DFT results

At the harmonic transition-state theory on RPBE//rev-vdW-DF2 level, the dissociation of adsorbed AlF into adsorbed Al and F on Mo(321) shows a log10 of the forward rate coefficient in s⁻¹ at 200 °C of 5.7, a log10 of the forward rate coefficient in s⁻¹ at 300 °C of 6.8, a log10 of the forward rate coefficient in s⁻¹ at 400 °C of 7.6, a base-10 logarithm of the per-site reverse rate constant in s⁻¹ at 300 °C and unit coverages of 6.9 and a log10 of the reaction probability per gas-surface collision at 300 °C of 0.0.
At the ωB97M-V/SMD//B3LYP-D4 with 12 explicit outer waters level, the aqueous equilibrium [Co(H2O)6]²⁺ + C10H12N2O8⁴⁻ ⇌ [Co(C10H12N2O8)(H2O)]²⁻ + 5 H2O (ligand, in any protonation state: ethylenediaminetetraacetate) (remark: this method missed its lab check; the method's mean absolute error on like measurements is 1.8 log units) shows a log10 K$_{assoc}$ at T = 25 °C of 33.8 and a Δ$_{r}$G° at 25 °C of -193.1 kJ mol⁻¹.
According to BEEF-vdW on rescaled rev-vdW-DF2 geometries, the MnP-type RhSi(011) slab in which one Rh atom 0.5 Å below the Si-terminated surface is replaced by Ge (lattice constants ordered b < a < c, germanium displaced from the site upon relaxation) (remark: the same calculation in rev-vdW-DF2 missed its lab check on pure metals; metastable, as the impurity lies lower away from the site; reference state: a whole plane shifted sideways, so it may depend on the slab's size; reference state: metastable, as a structure with a displaced host atom lies lower) has a segregation energy E$_{seg}$ with respect to the same type of site at a depth of 3.3 Å (negative if this site is favoured) of -1.17 eV.
At the r²SCAN level, N migration by the interstitial mechanism in AuAl2 (space group Fm-3m) (remark: not checked against measurements) shows a migration energy for three-dimensional diffusion excluding zero-point energy of 0.41 eV and an activation barrier for 3D migration including zero-point vibrational energy of 0.39 eV.
At the transition-state theory on r²SCAN+rVV10 level, the reaction Ti-O + H2O → Ti-OH + H-O of one molecule with one Ti-O bond in amorphous TiO2 (at one 1.82 Å bond picked for a low product, with the attacked Ti bonded to 5 O, and the leaving O to 2 Ti at an angle of 146° to the bond) (remark: not checked against measurements; a learned potential made the glass; other bonds change too; the search is unsure in glasses with a metal; the attacked bond doesn't fully break; no tunnelling or back reaction) shows a log10 of the first-order rate constant in s⁻¹ at 400 °C for a molecule adjacent to the bond of 10.5, a lg r at 400 °C (reaction frequency r per bond in s⁻¹, gas uptake equilibrated at 1 bar) of -0.4, a log10 of the first-order rate constant in s⁻¹ at 900 °C for a molecule adjacent to the bond of 11.5 and a lg r at 900 °C (reaction frequency r per bond in s⁻¹, gas uptake equilibrated at 1 bar) of 1.6.
At the r²SCAN+rVV10//rev-vdW-DF2 level, the elementary step Si$_{2}$H$_{6}$* + F* ⟶ SiH$_{3}$SiH$_{2}$* + HF* on F-precovered Ir(111) at 7.8 F per nm² (1.03 nm² surface supercell) (remark: the same calculation in rev-vdW-DF2 missed its lab check on clean surfaces' barriers; an adsorbed state may be short-lived; only a state on top of the layer, and a chemisorbed one may have been missed; it may split as it lands; only an estimate, as no saddle converged; a reactant or product has no intact minimum; the top lies below the separated reactants or products) shows a ΔE‡ from the separately adsorbed reactants of -0.92 eV.
At the PBEsol level, La/Ta co-substituted Pca2₁ HfO$_{2}$ (La on 3.12% of cation sites, Ta on 3.12% of cation sites) (σ = 0, Hf$_{30}$LaTaO$_{64}$ SQS (one configuration), homogeneous P reversal through P4_2/nmc) (remark: not checked against measurements) shows a ΔE$_{sw}$ (switching barrier) of 70.8 meV per formula unit, an end-point energy difference of the switching path (final minus initial) at fixed dopant arrangement of -3.4 meV per formula unit and a spontaneous polarization P$_{s}$ (half the switched charge along c) of 53.4 μC cm⁻².
At the HSE06 (relaxed in HSE06) + transition-state theory with r²SCAN prefactors level, interstitial H in a non-crystalline In-Ga-Zn mixed oxide (In:Ga:Zn = 4:1:1 by moles of metal) (model 2 (174 atoms/cell)) (remark: a learned potential made the glass; the activation energy is too high, to judge by measurements) shows an E$_{a}$ from an Arrhenius fit of the defect diffusivity over 100–400 °C, charge state +1 of 1.23 eV and a log10 of the Arrhenius prefactor of the diffusivity in cm²/s for charge +1 between 100 and 400 °C of -1.7.
According to optB88-vdW//rev-vdW-DF2, loss of one H atom from adsorbed CH$_{3}$O to the surface, forming HCHO* and H*, on Si-terminated TiSi$_{2}$ (C54) (111) (remark: not checked against measurements) has a reaction energy E$_{rxn}$, non-interacting separate adsorbates of 0.44 eV.
At the transition-state theory on HSE06-D3(BJ)//r²SCAN+rVV10 level, the reaction CoCp2 → C10H9Co* + H* (by C-H scission; CoCp2 = bis(cyclopentadienyl)cobalt) on OH-covered Cu$_{2}$O(100) (5.6 bridging OH per nm²), a model for native Cu oxide (supercell area 1.43 nm², p$_{gas}$ = 10 Pa) (remark: r2SCAN+rVV10 missed its lab check on sticking probabilities; a higher saddle may lie on the way; with estimated vibrations) shows a log10 of the first-order rate constant for reaction of the adsorbed species, in s⁻¹, at 250 °C of -1.3.
According to LAK on r²SCAN geometries, a Zn atom (bonded to 4 O at 1.93 to 2.10 Å) in amorphous InGaZnO4 of low density (4.75 g/cm³) (defect-free, quenched sample 4) (remark: such values missed their lab check; a learned potential made the glass; the sign means little, as η is near 1) has a C_Q (e²qQ/h) of ⁶⁷Zn of 26.1 MHz.
According to r²SCAN, the Cl dopant at the O site of amorphous In-Ga-O with cation ratio In:Ga = 1:2 (O site originally coordinated by Ga (1.83 Å) and two In (2.06 and 2.15 Å)) (remark: a learned potential made the glass; not checked against measurements; one site in one model) has an O vacancy filling energy relative to ½Cl$_{2}$ (q = 0 empty, q = +1 filled, E$_{F}$ at the CBM, negative if exothermic) of -1.38 eV and an O vacancy filling energy relative to ½Cl$_{2}$ (q = +2 empty, q = +1 filled, E$_{F}$ at the CBM, negative if exothermic) of -1.27 eV.
According to PBEsol ΔSCF on r²SCAN+rVV10 geometries, an Al atom (in CH5AlN; bonded to N and C, and to 2 O of the surface) of the adsorbed product of the step O-AlMe2* + NH3 → O-AlMe(NH2)* + CH4 (earlier: AlMe3 monomer binds at O-H and loses Me as CH4) on α-cristobalite SiO2(101) with 4.9 single silanols per nm² (coverage 0.61 per nm²) (remark: not checked against measurements; the product may have lower forms) has an Al 2p3/2 binding energy shift relative to Al bonded to 3 C in gas-phase trimethylaluminum of 0.03 eV.
At the r²SCAN+rVV10 level, a freestanding HfO$_{2}$ membrane with (-111) faces and 6 cation layers, derived from the monoclinic P21/c polymorph (uncovered surfaces, 2×1 periodic cell) (remark: this method missed its lab check) shows a cation interlayer relaxation Δd_1,2 vs. bulk (counted from the surface inward, top and bottom averaged) of 0.5 %, a cation interlayer relaxation Δd_2,3 vs. bulk (counted from the surface inward, top and bottom averaged) of 0.1 % and a cation interlayer relaxation Δd_3,4 vs. bulk (counted from the surface inward, top and bottom averaged) of 0.1 %.
At the HSE06 on r²SCAN geometries level, an O atom (bonded to 2 Ga and 1 Zn at 1.84 to 2.01 Å) in amorphous oxide with a metal composition of In:Ga:Zn = 1:3:2 (defect-free, melt-quenched sample 5) (remark: such values missed their lab check; a learned potential made the glass) shows an electric quadrupole coupling constant C_Q of the O-17 nucleus of 3.93 MHz.
At the PBE0-D3(BJ) level, the gas-phase reaction Y(nPr)3 → YH(nPr)2 + propene shows a transition-state imaginary wavenumber (magnitude) of 310 cm^-1, a transition-state C-H bond length (bond being broken) of 2.034 angstrom, a transition-state Y-C bond length (bond being broken) of 2.556 angstrom and an Y-H distance of the forming bond at the TS of 2.032 angstrom.
According to RPBE, copper (Cu) (space group Fm-3m) (under uniaxial tension along [100], all other stress components relaxed) has a true tensile stress at 1% strain of 0.69 GPa, a true tensile stress at 2.5% strain of 1.88 GPa, a true tensile stress at 5% strain of 4.01 GPa and a true tensile stress at 7.5% strain of 6.29 GPa.
According to B2GP-PLYP-D3(BJ)//ωB97X-D3(BJ), the dissociative attachment of a free electron to SOF$_{3}$ (gas phase, products SF$_{3}$⁻ and O) (remark: not checked against measurements) has an E$_{th}$ (thermochemical, 0 K) of 0.97 eV.
At the rev-vdW-DF2 level, the surface reaction N(CH$_{3}$)$_{2}$(ads) → CH$_{3}$NCH$_{2}$(ads) + H(ads) on the Mo/N-terminated (001) plane of β-Mo$_{2}$N shows a breaking C-H bond distance at the TS of 1.48 angstrom, a magnitude of the TS imaginary frequency with the slab atoms held fixed of 908 cm^-1, a net Bader charge on the adsorbate in the activated complex of -0.75 e and a ZPE(TS) − ZPE(reactant state) of -0.17 eV.
According to HSE06 ΔSCF on r²SCAN geometries, an O atom (of a hydroxyl; neighbours Zn at 1.97 Å (which has 4 O), Zn at 2.06 Å (4 O), Zn at 2.46 Å (5 O); H at 1.024 Å; 1.02 Å from the defect) at interstitial H (charge +1; as a hydroxyl; nearest metals Zn at 2.2 Å, Zn at 2.3 Å, In at 2.4 Å, Zn at 2.8 Å and In at 2.9 Å) in amorphous indium-zinc oxide (1:1 In:Zn) (remark: a learned potential made the glass; without the cell's charged background, about 0.2 eV higher per unit of positive charge) has an O 1s core-level binding energy shift relative to the O average in the defect-free film of 0.64 eV.
At the ωB97M-V/SMD//B3LYP-D4 level, the second intermediate in the aqueous cleavage of the Si-Si bond of Si(OH)3-SiH3 (a cluster model of silicon) by F⁻ (3 further explicit waters, etchant at 1 mol/L, associative path; at this point: with the bond broken and a new group on the center) shows an IAO charge on the central Si atom of 1.98 e, an IAO charge on the leaving Si of -0.23 e and a Si-F WBO (newly formed bond) of 0.60.
At the HSE06 ΔSCF on r²SCAN+rVV10 geometries level, a Te atom (bonded to 2 Si) of gaseous bis(trimethylsilyl)tellurium (Te(SiMe3)2) (one molecule in free space) (remark: its lab check passed, but lacked some of these elements) shows a core-level Te 3d5/2 binding-energy shift (relative to Te bonded to 2 C in gaseous TeEt2) of -0.84 eV.
According to transition-state theory on rev-vdW-DF2//r²SCAN+rVV10, the reaction CH3* + H* → CH4(g) (recombinative desorption) at the two atoms of one dimer (Ge-CH3 and Ge-H) on otherwise clean Si(001)-2×1 (2.36 nm² cell) (remark: r2SCAN+rVV10 missed its lab check on barriers; a higher saddle may lie on the way; other bonds change too; the surface rearranged as it relaxed) has a log k (base 10, s⁻¹), 400 °C of -0.9, a log k (base 10, s⁻¹), 600 °C of 2.4, a log k (base 10, s⁻¹), 800 °C of 4.5 and a log k (base 10, s⁻¹), 1000 °C of 6.0.
At the transition-state theory on rev-vdW-DF2//r²SCAN+rVV10 level, the reaction HfCp2Cl2 → C10H9Cl2Hf* + H* (by C-H scission, with the H going to the surface's N; HfCp2Cl2 = dichlorobis(cyclopentadienyl)hafnium) on bare TiN(100) slab (supercell area 1.16 nm², p$_{gas}$ = 10 Pa) (remark: this method missed its lab check on sticking probabilities; the product can fall back, so it assumes a further step that takes 1 s; with estimated vibrations) shows a log10 of the site-normalised net rate (s⁻¹) at 150 °C, parallel reactions not considered of -8.6, a log10 of the site-normalised net rate (s⁻¹) at 250 °C, parallel reactions not considered of -9.6, a log10 of the site-normalised net rate (s⁻¹) at 350 °C, parallel reactions not considered of -10.2 and a log10 of the site-normalised net rate (s⁻¹) at 450 °C, parallel reactions not considered of -10.6.
At the r²SCAN + Boltzmann transport level, CrB-type scandium monosilicide (remark: this method missed its lab check) shows a λ$_{a}$ at 295 K, electron mean free path from (ρλ)_a/ρ$_{ph}$,a of 8.88 nm, a phonon-limited electron mean free path at 295 K along the b axis, calculated as ρλ divided by the phonon-limited resistivity of 10.1 nm, an electron mean free path λ along c at 295 K, from the ρλ product and the phonon-limited resistivity of 8.01 nm, a current-weighted average electronic mean free path in the a direction at 295 K of 9.15 nm, a λ$_{e}$ along b (current-weighted, T = 295 K) of 10.4 nm and a current-weighted electron MFP along c at 295 K of 8.62 nm.
At the r²SCAN level, Ta$_{\mathrm{i}}$ in silicon (Si) (lowest-energy structure taken separately for each charge) shows an isotropic elastic dipole in charge state +2 with the Fermi level at the VBM (positive for lattice expansion) of 6.8 eV.
At the PBE0-D3(BJ) level, the gas-phase reaction Al(MeCp)I2 → AlHI2 + cyclo[C(CH2)CHCHCHCH] (remark: a bond opens before this saddle, over an unknown barrier) shows a TS imaginary mode frequency (absolute value) of 382 cm^-1, a breaking C-H bond distance at the TS of 1.969 angstrom, a breaking Al-C bond distance at the TS of 2.43 angstrom and a length of the forming Al-H bond in the transition state of 1.638 angstrom.
At the rev-vdW-DF2//r²SCAN+rVV10 level, an inhibitor layer of bis(dimethylamino)dimethylsilane (bound by SiMe2(NMe2)2 + H* → SiC4H12N* + C2H7N) on amorphous Al$_{2}$O$_{3}$ film surface with an areal OH density of 7.2/nm² (1.11 nm² surface unit cell) (remark: r2SCAN+rVV10 missed its lab check on layers' densities and losses; one patch of a glass that a learned potential made; the full layer is bonded otherwise than a lone molecule; the slab has a lower form) shows a ΔE$_{rxn}$ per added molecule, 0.9 → 1.8 nm⁻² of -1.18 eV and a ΔE$_{rxn}$ per added molecule, 1.8 → 2.7 nm⁻² of -0.35 eV.
At the DD-r²SCAN level, B$_{\mathrm{Ge}}$ in hexagonal germania (lowest-energy structure taken separately for each charge) (remark: the supercell may bias an open shell's anisotropy; not checked against measurements) shows a slope of the defect formation energy versus biaxial strain in the (001) plane (tensile positive) for charge state 0 of 30 meV/%, a minimum ∂E$_{form}$/∂ε over orientations, uniaxial tension along [100] with lateral relaxation, charge state 0 of 1 meV/% and a maximum ∂E$_{form}$/∂ε over orientations, uniaxial tension along [100] with lateral relaxation, charge state 0 of 30 meV/%.
According to DD-r²SCAN, the V$_{\mathrm{Si}}$–V$_{\mathrm{N}}$ pair in β-silicon nitride (lowest-energy structure taken separately for each charge) (remark: not checked against measurements) has an acceptor level (0/1-) above E$_{v}$ of 2.00 eV, a pressure coefficient of the energy separation from the VBM up to the (0/-1) level of -84 meV/GPa and a linear pressure coefficient of E$_{CBM}$ − ε(0/-1) of 98 meV/GPa.
According to rev-vdW-DF2 on r²SCAN+rVV10 geometries, the reaction Si-CH3 + NH3 → Si-NH2 + CH4 of one molecule with one Si-CH3 bond in organosilicate glass (SiCOH) with CH3/Si = 2/3 (Si$_{27}$C$_{18}$O$_{45}$H$_{54}$ model) (attack at the Si of one SiO3C1 unit, 1.83 Å bond picked for low saddle-point energy, leaving C attached to 3 H and 1 Si at 110°, 110° and 113° to this bond) (remark: not checked against measurements; the glass is a bond-switching model) has a pre-reactive complex energy relative to the separated reactants (free molecule and empty glass) of 0.41 eV.
According to r²SCAN-D4//ωB97X-D3(BJ), the polar dissociation of an isolated AlH$_{3}$(PH$_{3}$) molecule to AlH$_{3}$⁻ and PH$_{3}$⁺ by electron impact (remark: not checked against measurements) has an E$_{th}$ (thermochemical, 0 K) of 9.77 eV.